First-principles data

[v2-sregTM] MgHfZn, film with its surfaces parallel to the (100) planes, roughly 8 Å in thickness, outermost Mg sites occupied by In: density of states within about 0.2 eV of the Fermi level = 0.751 states/eV per atom
[HISS] Fe2Pt5Ni3 in P4/mmm: density of states within about 0.2 eV of the Fermi level = 0.304 states/eV per atom, spin polarisation near the Fermi level = -34.11 %, largest spin moment on one atom = 3.467 μB
[PBEsol] Ag3Te in P63/mmc, (10-10) surface, 10.7 Å film: density of states within about 0.2 eV of the Fermi level = 0.143 states/eV per atom
[r2SCAN] BaCu2Si in Pmmn, (100) surface, 6.2 Å film: density of states within about 0.2 eV of the Fermi level = 0.434 states/eV per atom
[PBEsol] LaIrSb in #189, (10-10) surface, 19.4-Å-thick slab: density of states within about 0.2 eV of the Fermi level = 0.496 states/eV per atom
[PBEsol] Ti6BP2 in P-62m, (10-10) surface, 5.6 Å film: density of states within about 0.2 eV of the Fermi level = 1.392 states/eV per atom
[rMS-RPBEl] Y2Ni2Sn, film with its surfaces parallel to the (010) planes, roughly 11 Å in thickness, outermost Ni sites occupied by Au: density of states within about 0.2 eV of the Fermi level = 0.757 states/eV per atom
[r2SCAN] Co2PtAl3 in #123, (1 1 0) surface, 7.9-Å-thick slab: density of states within about 0.2 eV of the Fermi level = 0.403 states/eV per atom, spin polarisation near the Fermi level = -29.31 %, largest spin moment on one atom = 1.219 μB
[r2SCAN] Hf2Ge in #140, (1 0 1) surface, 10.2-Å-thick slab: density of states within about 0.2 eV of the Fermi level = 0.560 states/eV per atom
[PBEsol] Cu3Sn in #139, (1 0 0) surface, 9.6-Å-thick slab: density of states within about 0.2 eV of the Fermi level = 0.314 states/eV per atom
[LDA] Mg2Rh2Al in #127, (1 0 0) surface, 12.6-Å-thick slab: density of states within about 0.2 eV of the Fermi level = 0.430 states/eV per atom
[r2SCAN+SOC] MgVN2 in #166: density of states within about 0.2 eV of the Fermi level = 0.222 states/eV per atom, largest spin moment on one atom = 0.994 μB, largest orbital moment on one atom, in size = 0.009 μB
[HISS] Ir3Ni in #123: density of states within about 0.2 eV of the Fermi level = 0.640 states/eV per atom, mean Fermi velocity = 6.345 10⁵ m/s
[r2SCAN] Ca2NiCuSn4 in Amm2, (010) surface, 6.5 Å film: density of states within about 0.2 eV of the Fermi level = 0.527 states/eV per atom
[LDA] Nb2Cu, (001) film, about 9 Å thick: density of states within about 0.2 eV of the Fermi level = 1.083 states/eV per atom
[HSE06] Ca2YGa6, film with its surfaces parallel to the (10-10) planes, thickness ≈ 13 Å, indexed as {11-20} in the underlying hexagonal cell: density of states within about 0.2 eV of the Fermi level = 0.398 states/eV per atom
[r2SCAN] HfNbCSn in #164, (11-20) surface, 6.5-Å-thick slab: density of states within about 0.2 eV of the Fermi level = 0.614 states/eV per atom
[HSE06] ZrTi5C6 in #12, (0 1 0) surface, 4.6-Å-thick slab: density of states within about 0.2 eV of the Fermi level = 0.389 states/eV per atom
[HSE06] Co4NiIn5 in #123, (1 1 0) surface, 8.7-Å-thick slab: density of states within about 0.2 eV of the Fermi level = 0.229 states/eV per atom, spin polarisation near the Fermi level = 6.06 %, largest spin moment on one atom = 1.902 μB
[r2SCAN+SOC] BaSrAu4 in Immm, (100) surface, 4.7 Å film (remark: doubtful): density of states within about 0.2 eV of the Fermi level = 0.309 states/eV per atom
[r2SCAN] CePtIn in #189, (10-10) surface, 13.0-Å-thick slab: density of states within about 0.2 eV of the Fermi level = 2.174 states/eV per atom
[vdW-DF2] Sc4Au2AgGa in R-3m, (11-20) surface, 4.7 Å film: density of states within about 0.2 eV of the Fermi level = 1.019 states/eV per atom
[r2SCAN] MgZrAl, film with its surfaces parallel to the (10-10) planes, thickness t ≈ 14 Å (ordered-cell indices), Si substitution at the outermost Al sites (remark: doubtful: the average over energy may be far from the value at the Fermi level itself, and can even change the other way): density of states within about 0.2 eV of the Fermi level = 0.580 states/eV per atom
[r2SCAN] MnCoGe in #194, (10-10) surface, 10.4-Å-thick slab: density of states within about 0.2 eV of the Fermi level = 0.502 states/eV per atom, spin polarisation near the Fermi level = 6.46 %, largest spin moment on one atom = 3.731 μB
[LDA] Au3Ge2 in #2: density of states within about 0.2 eV of the Fermi level = 0.339 states/eV per atom
[r2SCAN+rVV10] CaNi4Sn6 in #121, (0 0 1) surface, 9.4-Å-thick slab: density of states within about 0.2 eV of the Fermi level = 0.454 states/eV per atom
[HSE06] W2CoPt in I4/mmm: density of states within about 0.2 eV of the Fermi level = 0.475 states/eV per atom, mean Fermi velocity = 6.383 10⁵ m/s
[SCAN+rVV10] Cu3Au-type MgPt3, (1 1 1) surface, 6.8-Å-thick slab: density of states within about 0.2 eV of the Fermi level = 0.828 states/eV per atom
[r2SCAN] WPd3 in #59, (1 0 0) surface, 4.5-Å-thick slab: density of states within about 0.2 eV of the Fermi level = 0.699 states/eV per atom
[PBEsol] NbRh2Al3, film with its surfaces parallel to the (110) planes, thickness t ≈ 8 Å (ordered-cell indices), Cu substitution at the outermost Al sites: density of states within about 0.2 eV of the Fermi level = 0.698 states/eV per atom
[r2SCAN] WMo2Cr in #99, (1 1 0) surface, 6.5-Å-thick slab: density of states within about 0.2 eV of the Fermi level = 0.790 states/eV per atom
[BEEF-vdW] LuNi, film with its surfaces parallel to the (010) planes, roughly 8 Å in thickness, outermost Lu sites occupied by Sc: density of states within about 0.2 eV of the Fermi level = 0.817 states/eV per atom